orthorhombic calcium iridium antimonide CaIrSb (Pnma), Mössbauer hyperfine parameters of 193Ir / r²SCAN / ΔE_Q(Ir): 2.89 mm/s / principal component of the electric field gradient at the iridium site: 18.7 ×10²¹ V/m² / asymmetry parameter η of the Ir EFG tensor: 0.18
monoclinic rubidium copper iridium chloride RbCuIrCl6 (C2), Mössbauer hyperfine parameters of 193Ir / r2SCAN+rVV10 / ΔE_Q(Ir): 0.66 mm/s / principal component of the electric field gradient at the iridium site: 3.90 ×10²¹ V/m² / asymmetry parameter η of the Ir EFG tensor: 0.77
Ni2Ir (I4/mmm), 193Ir Mössbauer spectrum / r²SCAN / ΔE_Q(Ir): 0.54 mm/s / principal component of the electric field gradient at the iridium site: 3.52 ×10²¹ V/m² / asymmetry parameter η of the Ir EFG tensor: 0.00
orthorhombic strontium iridium antimonide SrIrSb2 (Immm), Mössbauer hyperfine parameters of 193Ir / r2SCAN+rVV10 / ΔE_Q(Ir): -1.73 mm/s / principal component of the electric field gradient at the iridium site: -11.1 ×10²¹ V/m² / asymmetry parameter η of the Ir EFG tensor: 0.32
monoclinic tantalum iridium sulfide Ta2IrS6 (C2/m), Mössbauer hyperfine parameters of 193Ir / r2SCAN+rVV10 / ΔE_Q(Ir): 6.13 mm/s / principal component of the electric field gradient at the iridium site: 38.4 ×10²¹ V/m² / asymmetry parameter η of the Ir EFG tensor: 0.45
monoclinic copper manganese gold oxide CuMnAu2O6 (C2/c), Mössbauer hyperfine parameters of 197Au / r²SCAN / ΔE_Q(Au): 0.45 mm/s / principal component of the electric field gradient at the gold site: 3.89 ×10²¹ V/m² / asymmetry parameter η of the Au EFG tensor: 0.73
monoclinic intermetallic Ni6IrCu2 (C2/m), Mössbauer hyperfine parameters of 193Ir / r²SCAN / ΔE_Q(Ir): -0.32 mm/s / principal component of the electric field gradient at the iridium site: -2.09 ×10²¹ V/m² / asymmetry parameter η of the Ir EFG tensor: 0.17
Sr7YbIr2O12 (R32), 193Ir Mössbauer spectrum / r²SCAN / ΔE_Q(Ir): -0.34 mm/s / principal component of the electric field gradient at the iridium site: -2.19 ×10²¹ V/m² / asymmetry parameter η of the Ir EFG tensor: 0.00
monoclinic gold tin telluride AuSnTe4 (P2/m), Mössbauer hyperfine parameters of 197Au / r2SCAN+rVV10 / ΔE_Q(Au): 2.34 mm/s / principal component of the electric field gradient at the gold site: 21.2 ×10²¹ V/m² / asymmetry parameter η of the Au EFG tensor: 0.49
orthorhombic intermetallic Sr6IrPt (Amm2), Mössbauer hyperfine parameters of 193Ir / r2SCAN+rVV10 / ΔE_Q(Ir): -0.87 mm/s / principal component of the electric field gradient at the iridium site: -5.18 ×10²¹ V/m² / asymmetry parameter η of the Ir EFG tensor: 0.72
monoclinic cesium silver iridium fluoride CsAgIrF6 (C2), Mössbauer hyperfine parameters of 193Ir / r²SCAN / ΔE_Q(Ir): -6.60 mm/s / principal component of the electric field gradient at the iridium site: -42.8 ×10²¹ V/m² / asymmetry parameter η of the Ir EFG tensor: 0.03
tetragonal intermetallic MnFeIr2 (P4/mmm), Mössbauer hyperfine parameters of 193Ir / r²SCAN / ΔE_Q(Ir): 2.25 mm/s / principal component of the electric field gradient at the iridium site: 14.2 ×10²¹ V/m² / asymmetry parameter η of the Ir EFG tensor: 0.41